DFT results

Task: estimate the MS0 result for the (010) surface of In2Te [Cmcm] (slab thickness = 19.4 Å).
Answer: workfunction 4.4 eV

Task: estimate the r2SCAN result for the (11-20) surface of CuO2Br [R-3m] (slab thickness = 4.7 Å) (remark: doubtful).
Answer: workfunction 5.9 eV

Q: What does HSE06 give for the (110) surface of HfZrCoNi [Amm2] (slab thickness = 3.8 Å)?
A: The workfunction is 3.8 eV.

Q: What does r2SCAN+rVV10 give for the (11-20) surface of CuZnTe2 [P3m1] (slab thickness = 8.3 Å)?
A: The workfunction is 5.5 eV.